DFT results

With r2SCAN, we obtain for monoclinic Zr₂ThGeO₈ in No. 5 a volume per atom of 12.3 A^3/atom.